{"formula": "α-cristobalite SiO2(101) with 4.9 single silanols per nm²", "case": "reaction O-VO(OiPr)2* + H2O → O-VO(OH)(OiPr)* + iPrOH (co-reactant's ligand exchange; following O-H* + VO(OiPr)3 → O-VO(OiPr)2* + iPrOH; the grafted V is bonded to one O of the surface), 1.63 nm² cell", "xc": "r²SCAN+rVV10", "remark": "not checked against measurements; the reference surface relaxed to a lower form", "ΔE_ads before reaction (negative if bound) [eV]": -0.69, "reaction energy ΔE, separated reactants → separated products [eV]": 0.37, "reaction energy for the lowest-energy site found, between separated reactants and separated products [eV]": 0.28, "E_rxn with the gaseous product still adsorbed, relative to the separated reactants [eV]": -0.48, "energy required to desorb the gaseous product [eV]": 0.85}